DFT results

| formula | functional | remark | result |
|---|---|---|---|
| Al0.25Ga0.75N/Al0.125Ga0.875N on GaN(10−10) | HSE06 + SOC | - | conduction band discontinuity ΔEc (positive if higher in Al0.125Ga0.875N) -0.143 eV; calculated energy gap of Al0.25Ga0.75N 3.62 eV; calculated energy gap of Al0.125Ga0.875N 3.42 eV |
| GaAsSb (31.25% Sb)/AlAsSb (6.25% Sb) heterojunction grown on GaAs(001) | HSE06 + SOC | - | conduction band discontinuity ΔEc (positive if higher in AlAs0.9375Sb0.0625) -0.0291 eV; valence band discontinuity ΔEv (positive if higher in GaAs0.6875Sb0.3125) 0.899 eV; calculated energy gap of GaAs0.6875Sb0.3125 0.909 eV; calculated energy gap of AlAs0.9375Sb0.0625 1.78 eV |
| AlP0.9375Sb0.0625/In0.3125Ga0.6875P on In0.3125Ga0.6875P(001) | HSE06 + SOC | - | conduction band discontinuity ΔEc (positive if higher in In0.3125Ga0.6875P) 0.567 eV; valence band discontinuity ΔEv (positive if higher in AlP0.9375Sb0.0625) -0.213 eV; calculated energy gap of AlP0.9375Sb0.0625 1.79 eV; calculated energy gap of In0.3125Ga0.6875P 2.14 eV |
| Si0.75Ge0.125Sn0.125/SiGe (25% Ge) heterojunction grown on Si0.65625Ge0.34375(001) | HSE06 + SOC | - | conduction band discontinuity ΔEc (positive if higher in Si0.75Ge0.25) -0.0177 eV; valence band discontinuity ΔEv (positive if higher in Si0.75Ge0.125Sn0.125) 0.291 eV; calculated energy gap of Si0.75Ge0.125Sn0.125 0.693 eV; calculated energy gap of Si0.75Ge0.25 0.967 eV |
| β-AlGaO3/β-Ga2O3 on β-Ga2O3(010) | a dielectric-dependent hybrid + SOC | - | conduction band discontinuity ΔEc (positive if higher in β-Ga2O3) -1.06 eV; calculated energy gap of β-AlGaO3 6.12 eV; calculated energy gap of β-Ga2O3 5.04 eV |
| AlGaN (12.5% Al)/AlGaN (87.5% Al) heterojunction grown on Al0.1875Ga0.8125N(0001) | HSE06 + SOC | - | conduction band discontinuity ΔEc (positive if higher in Al0.875Ga0.125N) 0.973 eV; calculated energy gap of Al0.125Ga0.875N 3.50 eV; calculated energy gap of Al0.875Ga0.125N 4.90 eV |
| Ge/SiGe (46.875% Ge) heterojunction grown on Si0.25Ge0.75(001) | HSE06 + SOC | - | conduction band discontinuity ΔEc (positive if higher in Si0.53125Ge0.46875) -0.327 eV; valence band discontinuity ΔEv (positive if higher in Ge) 0.430 eV; calculated energy gap of Ge 0.704 eV; calculated energy gap of Si0.53125Ge0.46875 0.807 eV |
| AlAs/ZnCdS (43.75% Zn) heterojunction grown on Ge(110) | HSE06 + SOC | this method failed a lab check: barrier for electrons | conduction band discontinuity ΔEc (positive if higher in Zn0.4375Cd0.5625S) -0.598 eV |
| InAlP (75% In)/InGaAs (43.75% In) heterojunction grown on In0.4375Ga0.5625As(001) | HSE06 + SOC | - | conduction band discontinuity ΔEc (positive if higher in In0.4375Ga0.5625As) -0.611 eV; valence band discontinuity ΔEv (positive if higher in In0.75Al0.25P) -0.528 eV; calculated energy gap of In0.75Al0.25P 1.85 eV; calculated energy gap of In0.4375Ga0.5625As 0.710 eV |
| GaP/AlGaP (43.75% Al) heterojunction grown on Al0.5Ga0.5P(001) | HSE06 + SOC | - | conduction band discontinuity ΔEc (positive if higher in Al0.4375Ga0.5625P) -0.225 eV; valence band discontinuity ΔEv (positive if higher in GaP) 0.273 eV; calculated energy gap of GaP 2.18 eV; calculated energy gap of Al0.4375Ga0.5625P 2.23 eV |
| InAlP (25% In)/GaAsP (50% P) heterojunction grown on Al0.9375Ga0.0625P(110) | HSE06 + SOC | - | conduction band discontinuity ΔEc (positive if higher in GaAs0.5P0.5) 0.510 eV; valence band discontinuity ΔEv (positive if higher in In0.25Al0.75P) -0.658 eV; calculated energy gap of In0.25Al0.75P 1.94 eV; calculated energy gap of GaAs0.5P0.5 1.79 eV |
| In0.25Ga0.75As0.125P0.875/In0.1875Al0.3125Ga0.5As heterojunction grown on GaAs(001) | HSE06 + SOC | - | conduction band discontinuity ΔEc (positive if higher in In0.1875Al0.3125Ga0.5As) -0.0938 eV; valence band discontinuity ΔEv (positive if higher in In0.25Ga0.75As0.125P0.875) -0.235 eV; calculated energy gap of In0.25Ga0.75As0.125P0.875 1.88 eV; calculated energy gap of In0.1875Al0.3125Ga0.5As 1.55 eV |